r²SCAN on HSE06 geometries predicts that a vacancy on the O sublattice adjacent to Zr on the Hf site in ferroelectric orthorhombic HfO2 (-1 charge state, spin-1/2, at the O site with 4 Hf neighbors at an average distance of 2.18 Å, near-C1 symmetry) (remark: the electron may be partly the host's own) has a total hafnium spin population of 0.36 electrons, a total oxygen spin population of 0.28 electrons and a total zirconium spin population of 0.36 electrons.